[rev-vdW-DF2] bare RuAl(110), ordered monolayer of the alkyne C10H18 (R-C≡CH → RCC* + ½ H2, R = octyl), 5.32 molecules per nm², 2 per cell (remark: this kind of calculation missed its lab check; r2SCAN+rVV10's magnetism here may be an artefact; such tilts were far too large): average tilt of the tails away from the perpendicular to the surface = 4 °
[rev-vdW-DF2] clean monoclinic ZrO2(-111), ordered monolayer of the amine C10H6F17N (R-NH2 → RNH2*, R = 1H,1H,2H,2H-perfluorodecyl), 3.38 molecules per nm², 3 per cell (remark: this kind of calculation missed its lab check; such tilts were far too large): average tilt of the tails away from the perpendicular to the surface = 34.7 °